First-principles data

transition state of the gas-phase reaction Hf(N(CH3)2)4 + cyclo[NHSiH2NHSiH2] → Hf(cyclo[NSiH2NHSiH2])(N(CH3)2)3 + HN(CH3)2, singlet path; second reactant: a molecular model of a silazane ring of two Si; surface modeled: silicon nitride
functional: ωB97X-D3(BJ)
interatomic distance R(H-N) of the incipient bond: 1.40 Å
Mayer bond order of the forming H-N bond: 0.33

transition state of the gas-phase reaction HN(CH3)2 + Si(NH2)(OSiH3)3 → NH3 + Si(OSiH3)3(N(CH3)2), singlet path; second reactant: a molecular model of an amino group on oxide; surface modeled: silicon oxynitride
functional: ωB97X-D3(BJ)
bond-breaking H···N distance: 1.27 Å
H–N Mayer BO (bond being broken): 0.45
bond-breaking Si···N distance: 1.93 Å
Si–N Mayer BO (bond being broken): 0.94
interatomic distance R(H-N) of the incipient bond: 1.32 Å
Mayer bond order of the forming H-N bond: 0.45

pre-reaction complex of the gas-phase reaction MoOF4 + Si(NH2)4 → Mo(NHSi(NH2)3)(OH)F4, singlet; second reactant: a molecular model of an amino group; surface modeled: silicon nitride
functional: ωB97X-D3(BJ)
interatomic distance R(H-N) for the bond cleaved during the reaction: 1.02 Å
MBO of the H–N bond that breaks in the reaction: 0.92
Mo–N distance (bond formed in the reaction): 2.22 Å
Mo-N Mayer bond order (bond formed by the reaction): 0.59
H–O distance (bond formed in the reaction): 2.55 Å
H-O Mayer bond order (bond formed by the reaction): 0.00

reactant complex of the gas-phase reaction Ru(C2H5)Cp(CO) + cyclo[NHSiH2NHSiH2] → RuH(cyclo[NSiH2NHSiH2])(C2H5)Cp(CO), singlet; second reactant: a molecular model of a silazane ring of two Si; surface modeled: silicon nitride
functional: ωB97X-D3(BJ)
interatomic distance R(H-N) for the bond cleaved during the reaction: 1.00 Å
MBO of the H–N bond that breaks in the reaction: 0.94
Ru–H distance (bond formed in the reaction): 3.81 Å
Ru-H Mayer bond order (bond formed by the reaction): 0.00
Ru–N distance (bond formed in the reaction): 3.50 Å
Ru-N Mayer bond order (bond formed by the reaction): 0.00

gas-phase reaction C6H5NH2 + SiH(NH2)3 → H2 + Si(NH2)3(NHC6H5), second reactant: a molecular model of a hydride on nitride; surface modeled: silicon nitride
functional: ωB97X-D3(BJ)
H–N bond distance (reacting bond, first reactant): 1.01 Å
Mayer bond index for the H-N bond that reacts in the first reactant: 0.98
Si–H interatomic distance for the bond undergoing reaction in the second reactant: 1.49 Å
MBO of the reacting Si–H bond in reactant 2: 0.95
q_Hirshfeld(Si) in reactant 2: 0.42 e

addition channel of the gas-phase WO2Cl2 + N2H4 reaction leading to WO(NH2NH)(OH)Cl2
functional: ωB97X-D3(BJ)
H–N distance in the product (broken bond): 4.09 Å
product Mayer bond order for the broken hydrogen–nitrogen bond: 0.00
newly formed W–N bond distance in the product: 1.96 Å
Mayer bond index for the W-N bond formed in the product: 1.53
newly formed H–O bond distance in the product: 0.96 Å
Mayer bond index for the H-O bond formed in the product: 0.93